First-principles data

At the DFT (LDA) level, a 2D sheet of PTe2TiZr in R3m (2 layers) shows a calculated Eg of 0.00 eV.

At the GW (G₀W₀@PBE) level, CuAu-ordered GaInP2 shows a calculated Eg of 1.61 eV. Experiment gives Ga0.5In0.5P (alloy, F-43m) a band gap of 1.92 eV (298 K, totally disordered alloy, near 1:1 Ga:In).